Relaxed structures from a DFT study of SiH3SiH2 adsorbed on Si-terminated NbSi2(10-12) precovered with 16.3 F per nm²

They can include metastable forms and reference structures, such as a clean host or a free molecule. Learned potentials proposed many of the starting structures, and made any amorphous part.

A slab (F25H5Nb27Si62), relaxed in rev-vdW-DF2 with the first 45 atoms held:
119
Lattice="14.3393 0 0 -4.658 10.7008 0 0 0 25" pbc="T T F"
Si 10.837 1.617 6
Si 6.56 2.243 6.037
Si -0.275 5.184 6
Si 9.787 5.81 6.037
Si 2.952 8.751 6
Si -1.325 9.377 6.037
Si 13.782 0.504 6.487
Si 2.67 4.071 6.487
Si 5.897 7.638 6.487
Nb 8.364 0.541 6.881
Si 4.105 1.081 6.863
Nb 11.592 4.108 6.881
Si 7.332 4.648 6.863
Nb 0.479 7.674 6.881
Si 10.559 8.215 6.863
Nb 0.284 2.986 7.313
Nb 3.511 6.553 7.313
Nb 6.738 10.12 7.313
Nb 1.702 0.082 7.744
Nb 4.929 3.648 7.744
Nb 8.156 7.215 7.744
Si 9.119 3.031 7.763
Si -1.993 6.598 7.763
Si 1.234 10.165 7.763
Si 12.238 1.901 8.138
Si 1.126 5.468 8.138
Si 4.353 9.035 8.138
Si 6.803 2.023 8.588
Si 2.526 2.649 8.626
Si 10.03 5.59 8.588
Si 5.753 6.216 8.626
Si -1.082 9.157 8.588
Si 8.981 9.783 8.626
Si 9.748 0.911 9.076
Si -1.364 4.478 9.076
Si 1.863 8.045 9.076
Nb 4.331 0.947 9.47
Si 0.071 1.487 9.451
Nb 7.558 4.514 9.47
Si 3.298 5.054 9.451
Nb 10.785 8.081 9.47
Si 6.525 8.621 9.451
Nb 10.589 3.393 9.901
Nb -0.523 6.96 9.901
Nb 2.704 10.526 9.901
Nb 11.987 0.489 10.266
Nb 4.124 7.638 10.331
Si -2.784 10.553 10.314
Si 5.095 3.419 10.374
Nb 0.88 4.059 10.377
Si 8.349 7.006 10.362
Si 0.284 9.418 10.723
Si 8.217 2.304 10.75
Si 11.457 5.869 10.775
Si 12.81 3.003 11.104
Si 4.979 10.222 11.125
Si 2.785 2.522 11.242
Si 6.001 5.982 11.244
Si 1.733 6.654 11.229
Si 9.189 9.526 11.283
Si 5.753 1.29 11.604
Si -2.165 8.504 11.6
Si 8.985 4.86 11.666
Nb 0.281 1.266 11.961
Nb 6.784 8.52 12.016
Si 10.383 1.901 12.136
Nb 3.581 4.951 12.055
Si 2.365 9.05 12.055
Si -0.761 5.616 12.19
Nb 3.364 0.275 12.351
Nb 6.64 3.744 12.44
Nb 9.996 7.335 12.534
Si 12.213 0.275 12.809
Nb 8.059 0.806 12.853
Nb 11.25 4.335 12.869
Si 4.396 8.226 12.906
Si 0.259 3.586 13.023
Nb 0.068 8.065 12.997
Si 7.546 6.225 13.373
F 1.274 0.172 13.639
F 4.228 6.842 13.813
Si 12.743 2.339 13.895
F 2.312 5.38 13.876
Si 5.435 10.221 13.877
F -0.664 9.855 13.978
F 3.525 1.662 14.148
Si 4.102 3.241 14.065
F 1.383 3.199 14.183
F 6.828 7.535 14.15
F 5.705 2.781 14.273
F 6.787 5.042 14.303
Si -4.007 9.32 14.261
F 8.858 6.372 14.405
F 6.588 0.17 14.533
F 9.74 3.833 14.524
Si 1.171 6.349 14.646
Si -2.863 6.726 14.647
Si 8.887 2.392 14.844
F -1.374 7.452 14.798
F 11.94 5.128 14.874
Si 1.62 9.246 14.893
F 8.969 9.848 14.954
F 0.166 5.242 15.265
F 3.121 8.896 15.367
F 5.865 9.796 15.372
F 3.783 3.752 15.541
F -2.991 9.416 15.503
F 10.014 1.743 15.805
F 7.825 2.947 15.91
F 1.999 6.682 15.979
F 10.837 6.905 16.102
F 0.783 9.411 16.239
H 1.765 1.269 16.32
Si 12.988 2.084 16.273
H 12.33 0.794 16.616
H 12.205 3.226 16.834
Si 0.852 2.141 17.106
H 1.353 3.54 17.145
H 0.732 1.605 18.495

A slab (F25H5Nb27Si62), relaxed in rev-vdW-DF2 with the first 45 atoms held:
119
Lattice="14.3393 0 0 -4.658 10.7008 0 0 0 25" pbc="T T F"
Si 10.837 1.617 6
Si 6.56 2.243 6.037
Si -0.275 5.184 6
Si 9.787 5.81 6.037
Si 2.952 8.751 6
Si -1.325 9.377 6.037
Si 13.782 0.504 6.487
Si 2.67 4.071 6.487
Si 5.897 7.638 6.487
Nb 8.364 0.541 6.881
Si 4.105 1.081 6.863
Nb 11.592 4.108 6.881
Si 7.332 4.648 6.863
Nb 0.479 7.674 6.881
Si 10.559 8.215 6.863
Nb 0.284 2.986 7.313
Nb 3.511 6.553 7.313
Nb 6.738 10.12 7.313
Nb 1.702 0.082 7.744
Nb 4.929 3.648 7.744
Nb 8.156 7.215 7.744
Si 9.119 3.031 7.763
Si -1.993 6.598 7.763
Si 1.234 10.165 7.763
Si 12.238 1.901 8.138
Si 1.126 5.468 8.138
Si 4.353 9.035 8.138
Si 6.803 2.023 8.588
Si 2.526 2.649 8.626
Si 10.03 5.59 8.588
Si 5.753 6.216 8.626
Si -1.082 9.157 8.588
Si 8.981 9.783 8.626
Si 9.748 0.911 9.076
Si -1.364 4.478 9.076
Si 1.863 8.045 9.076
Nb 4.331 0.947 9.47
Si 0.071 1.487 9.451
Nb 7.558 4.514 9.47
Si 3.298 5.054 9.451
Nb 10.785 8.081 9.47
Si 6.525 8.621 9.451
Nb 10.589 3.393 9.901
Nb -0.523 6.96 9.901
Nb 2.704 10.526 9.901
Nb 11.988 0.492 10.269
Nb 4.124 7.634 10.34
Si -2.786 10.557 10.311
Si 5.094 3.419 10.392
Nb 0.88 4.065 10.377
Si 8.343 7.012 10.363
Si 8.242 2.286 10.718
Si 0.278 9.42 10.722
Si 11.461 5.876 10.777
Si 12.812 3.01 11.118
Si 4.981 10.224 11.121
Si 2.786 2.523 11.224
Si 1.737 6.653 11.215
Si 5.988 5.967 11.261
Si 9.184 9.528 11.279
Si 5.728 1.288 11.614
Si 9.017 4.891 11.649
Si -2.174 8.507 11.594
Nb 0.279 1.266 11.961
Nb 6.776 8.518 12.02
Si 10.378 1.911 12.136
Nb 3.547 4.981 12.093
Si 2.352 9.057 12.056
Si -0.756 5.605 12.192
Nb 3.371 0.272 12.346
Nb 6.712 3.67 12.421
Nb 9.99 7.345 12.532
Si 12.195 0.299 12.816
Nb 8.036 0.84 12.856
Nb 11.256 4.343 12.87
Si 4.383 8.245 12.914
Si 0.332 3.586 13.02
Nb 0.043 8.073 12.99
Si 7.532 6.188 13.361
F 1.281 0.184 13.646
F 2.214 5.464 13.833
F 4.19 6.88 13.836
Si 12.787 2.367 13.888
Si 5.426 10.238 13.88
F -0.728 9.827 13.98
F 3.814 1.622 14.109
F 1.476 3.199 14.139
F 4.055 4.123 14.146
F 6.796 7.495 14.135
Si 5.037 2.766 14.255
F 6.804 4.989 14.308
Si -4.014 9.33 14.264
F 8.841 6.378 14.392
F 6.537 0.196 14.534
F 9.73 3.868 14.501
Si 1.097 6.38 14.669
Si -2.891 6.726 14.653
Si 8.921 2.404 14.82
F -1.406 7.453 14.813
F 11.925 5.131 14.88
Si 1.575 9.259 14.89
F 8.954 9.863 14.937
F 0.136 5.23 15.279
F 3.075 8.928 15.376
F 5.846 9.796 15.374
F -3.021 9.421 15.523
F 10.107 1.769 15.722
F 5.238 2.662 15.829
F 7.905 2.926 15.943
F 1.945 6.696 15.994
F 10.798 6.899 16.104
H 1.864 1.268 16.221
F 0.73 9.431 16.23
Si 13.089 2.124 16.262
H 12.428 0.844 16.639
H 12.335 3.274 16.843
Si 0.986 2.165 17.018
H 1.514 3.556 17.01
H 0.913 1.662 18.423

A slab (F25H5Nb27Si62), relaxed in rev-vdW-DF2 with the first 45 atoms held:
119
Lattice="14.3393 0 0 -4.658 10.7008 0 0 0 25" pbc="T T F"
Si 10.837 1.617 6
Si 6.56 2.243 6.037
Si -0.275 5.184 6
Si 9.787 5.81 6.037
Si 2.952 8.751 6
Si -1.325 9.377 6.037
Si 13.782 0.504 6.487
Si 2.67 4.071 6.487
Si 5.897 7.638 6.487
Nb 8.364 0.541 6.881
Si 4.105 1.081 6.863
Nb 11.592 4.108 6.881
Si 7.332 4.648 6.863
Nb 0.479 7.674 6.881
Si 10.559 8.215 6.863
Nb 0.284 2.986 7.313
Nb 3.511 6.553 7.313
Nb 6.738 10.12 7.313
Nb 1.702 0.082 7.744
Nb 4.929 3.648 7.744
Nb 8.156 7.215 7.744
Si 9.119 3.031 7.763
Si -1.993 6.598 7.763
Si 1.234 10.165 7.763
Si 12.238 1.901 8.138
Si 1.126 5.468 8.138
Si 4.353 9.035 8.138
Si 6.803 2.023 8.588
Si 2.526 2.649 8.626
Si 10.03 5.59 8.588
Si 5.753 6.216 8.626
Si -1.082 9.157 8.588
Si 8.981 9.783 8.626
Si 9.748 0.911 9.076
Si -1.364 4.478 9.076
Si 1.863 8.045 9.076
Nb 4.331 0.947 9.47
Si 0.071 1.487 9.451
Nb 7.558 4.514 9.47
Si 3.298 5.054 9.451
Nb 10.785 8.081 9.47
Si 6.525 8.621 9.451
Nb 10.589 3.393 9.901
Nb -0.523 6.96 9.901
Nb 2.704 10.526 9.901
Nb 11.975 0.472 10.293
Si 5.091 3.424 10.317
Nb 0.877 4.033 10.27
Nb 4.103 7.612 10.295
Si -2.814 10.536 10.346
Si 8.355 7.002 10.389
Si 8.226 2.26 10.738
Si 0.296 9.479 10.738
Si 11.447 5.84 10.827
Si 6.048 6.038 11.112
Si 2.769 2.466 11.197
Si 1.757 6.698 11.22
Si 9.255 9.546 11.197
Si 12.834 3.013 11.258
Si 4.908 10.071 11.31
Si 9.009 4.894 11.623
Si 5.714 1.267 11.719
Si -2.136 8.439 11.665
Nb 0.321 1.318 12.035
Nb 3.603 5.047 11.991
Si 2.341 9.157 12.027
Si 10.389 1.848 12.053
Si -0.685 5.453 12.084
Nb 6.779 8.444 12.122
Nb 3.353 0.258 12.4
Nb 6.556 3.758 12.438
Nb 9.907 7.347 12.562
Si 12.508 0.118 12.803
Si 1.323 4.276 12.808
Nb 0.118 7.985 12.832
Nb 7.942 0.782 12.901
Nb 11.253 4.314 13.111
Si 4.22 2.867 13.247
Si 5.692 6.166 13.487
F 1.427 0.112 13.641
Si 8.843 3.344 13.595
F 0.839 2.896 13.675
H 5.812 2.973 13.966
H 10.922 7.113 14.042
Si 2.938 6.319 14.228
Si 7.883 7.316 14.182
F 1.333 6.849 14.252
Si -3.91 9.217 14.274
Si 5.741 9.468 14.278
F 4.234 10.222 14.368
F 11.226 0.236 14.482
F -1.083 7.267 14.481
F 3.435 7.841 14.525
F 3.869 0.216 14.593
Si 9.672 5.708 14.624
F 0.667 9.189 14.552
F 8.67 2.043 14.678
F 3.55 2.756 14.712
Si 7.375 4.851 14.695
F 6.568 0.464 14.788
H 10.853 4.427 14.877
Si -1.509 5.669 14.871
F 13.196 1.77 15.137
F 5.251 6.295 15.099
F 9.305 9.928 15.171
F -0.072 5.058 15.259
F -2.718 9.072 15.336
Si 12.022 2.842 15.357
F 2.873 5.506 15.596
Si 0.56 10.611 15.566
F 7.896 7.763 15.738
F 5.701 8.957 15.782
F 10.788 2.119 16.078
H 6.957 4.496 16.078
H 9.776 5.99 16.079
F -2.175 6.139 16.252
F 5.01 1.265 16.397
F 12.593 3.67 16.611
F 0.658 9.639 16.816

A slab (F25Nb27Si60), relaxed in rev-vdW-DF2 with the first 45 atoms held:
112
Lattice="14.3393 0 0 -4.658 10.7008 0 0 0 25" pbc="T T F"
Si 10.837 1.617 6
Si 6.56 2.243 6.037
Si -0.275 5.184 6
Si 9.787 5.81 6.037
Si 2.952 8.751 6
Si -1.325 9.377 6.037
Si 13.782 0.504 6.487
Si 2.67 4.071 6.487
Si 5.897 7.638 6.487
Nb 8.364 0.541 6.881
Si 4.105 1.081 6.863
Nb 11.592 4.108 6.881
Si 7.332 4.648 6.863
Nb 0.479 7.674 6.881
Si 10.559 8.215 6.863
Nb 0.284 2.986 7.313
Nb 3.511 6.553 7.313
Nb 6.738 10.12 7.313
Nb 1.702 0.082 7.744
Nb 4.929 3.648 7.744
Nb 8.156 7.215 7.744
Si 9.119 3.031 7.763
Si -1.993 6.598 7.763
Si 1.234 10.165 7.763
Si 12.238 1.901 8.138
Si 1.126 5.468 8.138
Si 4.353 9.035 8.138
Si 6.803 2.023 8.588
Si 2.526 2.649 8.626
Si 10.03 5.59 8.588
Si 5.753 6.216 8.626
Si -1.082 9.157 8.588
Si 8.981 9.783 8.626
Si 9.748 0.911 9.076
Si -1.364 4.478 9.076
Si 1.863 8.045 9.076
Nb 4.331 0.947 9.47
Si 0.071 1.487 9.451
Nb 7.558 4.514 9.47
Si 3.298 5.054 9.451
Nb 10.785 8.081 9.47
Si 6.525 8.621 9.451
Nb 10.589 3.393 9.901
Nb -0.523 6.96 9.901
Nb 2.704 10.526 9.901
Nb 11.989 0.496 10.27
Nb 4.11 7.63 10.31
Si -2.77 10.55 10.322
Si 5.105 3.426 10.384
Nb 0.875 4.057 10.395
Si 8.35 6.98 10.391
Si 0.307 9.416 10.733
Si 8.215 2.323 10.751
Si 11.446 5.872 10.784
Si 12.798 3.026 11.142
Si 4.976 10.212 11.141
Si 5.996 5.982 11.184
Si 1.734 6.67 11.238
Si 9.201 9.522 11.245
Si 2.782 2.515 11.251
Si 5.744 1.323 11.623
Si 8.966 4.889 11.638
Si -2.183 8.489 11.626
Nb 0.267 1.278 11.938
Nb 6.795 8.485 12.007
Si 10.352 1.937 12.11
Nb 3.583 4.958 12.057
Si 2.422 9.048 12.095
Si -0.763 5.588 12.207
Nb 3.393 0.269 12.361
Nb 6.671 3.777 12.442
Nb 9.943 7.387 12.55
Si 12.179 0.24 12.838
Nb 8.053 0.836 12.854
Nb 11.17 4.358 12.898
Si 4.482 8.076 12.885
Nb 0.072 8.065 12.996
Si 0.399 3.575 13.051
F 1.292 0.21 13.624
Si 12.706 2.405 13.595
F 4.207 6.694 13.789
F 2.248 5.33 13.864
Si 5.426 10.209 13.887
F -0.633 9.857 13.988
Si 4.155 3.281 14.101
F 6.744 5.273 14.082
Si 7.157 6.939 14.091
F 3.635 1.683 14.153
F 5.784 2.924 14.346
F 1.392 3.131 14.28
Si -4.031 9.392 14.284
F 6.614 0.171 14.542
F 9.602 3.941 14.509
F 8.74 6.618 14.489
Si 1.151 6.34 14.661
Si -2.915 6.779 14.676
Si 8.987 2.381 14.845
F -1.406 7.473 14.78
F 11.871 5.173 14.883
Si 1.659 9.238 14.872
F 8.976 10.005 14.972
F 0.139 5.251 15.288
F 3.162 8.864 15.324
F 5.799 9.858 15.41
F 6.555 7.267 15.528
F -2.998 9.473 15.511
F 10.302 1.875 15.639
F 3.782 3.782 15.566
F 7.963 2.751 16.019
F 2.025 6.661 15.964
F 10.825 6.971 16.143
F 0.834 9.379 16.227
